Formula	Symmetry	Case	Functional	Result	observed
cubic SrTiO3	Pm-3m	-3% uniaxial strain along [001]	LDA	lowest zone-centre optic mode frequency (negative when imaginary) -137.1 cm^-1; average high-frequency dielectric constant 6.293	unstrained SrTiO3 (Pm-3m): electronic permittivity = 6.1 (from refractive index squared)
GaAlPSb	P3m1	-	GGA-PBE	lowest zone-centre optic mode frequency (negative when imaginary) 64.49 cm^-1	-
sodium zinc arsenide NaZnAs	P4/nmm	+1.5% biaxial strain in the (001) plane	r²SCAN	lowest zone-centre optic mode frequency (negative when imaginary) 68.37 cm^-1	-
3R-MoSSe	R3m	-	MACE-MPA-0+D3(BJ) (machine-learned potential)	lowest zone-centre optic mode frequency (negative when imaginary) 196.3 cm^-1	-
ZrBeSi	P63/mmc	-2% biaxial strain in the (11-20) plane	GGA-PBEsol	lowest zone-centre optic mode frequency (negative when imaginary) 192.1 cm^-1	-
D022 titanium trialuminide	-	at 3 GPa	PET-OMAD-S (machine-learned potential)	lowest zone-centre optic mode frequency (negative when imaginary) 210.7 cm^-1	-
chalcopyrite CdSiAs2	I-42d	-	optB88-vdW	lowest zone-centre optic mode frequency (negative when imaginary) 40.22 cm^-1	-
SrCdF4	P4/mmm	-	PET-MAD-S 1.6 (machine-learned potential)	lowest zone-centre optic mode frequency (negative when imaginary) 114.1 cm^-1	-